Calculated properties

Ag2YPS4 (C2/m) by PET-OMAD-S (machine-learned potential) → frequency of the lowest Γ-point optical mode (negative values denote imaginary frequencies) -228.7 cm⁻¹